Simulation summary

compound  method  distance to the closest Zn atom at the energetically most favorable site [angstrom]  adatom height at the lowest-energy site, relative to the outermost atom of the clean surface [angstrom]  Bader charge at the lowest-energy site [e]  absolute value of the Hirshfeld-projected spin moment on the adatom, most stable site [Bohr magnetons]  hcp versus fcc hollow energy difference, hcp minus fcc [eV]
Cu adatom on Zn(0001)  r²SCAN+rVV10  2.39  1.92  -0.16  0.00  0.014